First-principles data

Crystal	System	Functional	Remark	Result
P replacing In near the interface between pseudomorphic In₀.₅Ga₀.₅As and the InP(001) substrate	6.8 Å into the InP from interface 1, at a site bonded to 4 P	HISS	one site in one model; the same calculation in HSE06 missed its lab check	transition level above valence band of In0.5Ga0.5As (+2/+1) 0.60 eV; transition level above valence band of In0.5Ga0.5As (+1/0) 0.74 eV
In on Al's site near the interface of Al2O3 on As-terminated In0.5Ga0.5As(001)	5.1 Å into the amorphous Al2O3 from interface 1, the upper As-terminated (001) face of In0.5Ga0.5As against Al2O3, at a site bonded to 5 O	TASK	one site in one model; one charge is only metastable; the glass itself may hold the carrier; includes a wider rearrangement of the stack; not converged with the cell's size; the same calculation in HSE06 missed its lab check	transition level above valence band of In0.5Ga0.5As (0/-1) 1.43 eV